Simulation summary

SnBi2CaO6 (space group R-3), +1.5% biaxial strain in (0001), no Poisson relaxation / PBE+D3(BJ) (remark: doubtful) / hole effective mass m_h* harmonically averaged over directions: 2.442 m0
hafnium zirconate (HfZrO4) (space group I41/a), ε_[001] = -0.8%, uniaxial / optB88-vdW (remark: doubtful) / hole effective mass m_h* harmonically averaged over directions: 1.493 m0
LuLaMgO4 (space group I4mm), under 3 GPa / r2SCAN / hole effective mass m_h* harmonically averaged over directions: 2.145 m0
Hf2ZrS6, sheet / rev-vdW-DF2 / hole effective mass m_h* harmonically averaged over directions: 0.255 m0
Ga2InLuO6 (space group R3), +1.6% biaxial strain in (0001), no Poisson relaxation / PBEsol (remark: doubtful) / hole effective mass m_h* harmonically averaged over directions: 2.671 m0
vacancy-ordered double perovskite caesium hexachlorogermanate (space group Fm-3m), with the lattice vectors of Cs2SnCl6 / PBE (remark: doubtful) / hole effective mass m_h* harmonically averaged over directions: 2.827 m0
NaHZr2O5 (space group Cm) / r2SCAN+D3(BJ) (remark: doubtful) / hole effective mass m_h* harmonically averaged over directions: 1.608 m0
alpha-bismuth iron oxide / LDA+U (remark: doubtful) / hole effective mass m_h* harmonically averaged over directions: 1.660 m0
γ-tellurium(IV) oxide, uniaxial [100] strain of +2.4%, laterally clamped / PBE / hole effective mass m_h* harmonically averaged over directions: 4.553 m0 / strain-induced change in total energy: 0.818 meV per atom / applied uniaxial stress (σ > 0 for tension): 0.937 GPa
SnPtS4 (space group C2/m) / optB88-vdW / hole effective mass m_h* harmonically averaged over directions: 0.570 m0 / modulus of rigidity (Hill average): 24.58 GPa / VRH Young's modulus: 61.24 GPa / ν_H: 0.246
Ag4FCl3 (space group P4/mmm), -1% (110) biaxial strain / GFN1-xTB (tight binding) / hole effective mass m_h* harmonically averaged over directions: 1.108 m0 / strain-induced change in total energy: 1.490 meV per atom / average of the two in-plane principal stresses (tension taken as positive): -1.223 GPa
ScTaO4 (space group P-4m2) / r2SCAN / hole effective mass m_h* harmonically averaged over directions: 1.299 m0
Sc7InN8 (space group C2/m), +1.5% uniaxial strain along [010] / LDA / hole effective mass m_h* harmonically averaged over directions: 0.370 m0
thortveitite-type dimagnesium diphosphate, -0.8% (001) biaxial strain / PBE+D3(BJ) (remark: doubtful) / hole effective mass m_h* harmonically averaged over directions: 2.216 m0
Al2Ga6P7As (space group P3m1), +1.5% (0001) biaxial strain / r2SCAN / hole effective mass m_h* harmonically averaged over directions: 0.331 m0 / strain-induced change in total energy: 5.674 meV per atom / average of the two in-plane principal stresses (tension taken as positive): 2.933 GPa
CdK4P2 (space group R-3m), ε_[11-20] = +1.6%, uniaxial / MS2 (remark: doubtful) / hole effective mass m_h* harmonically averaged over directions: 2.364 m0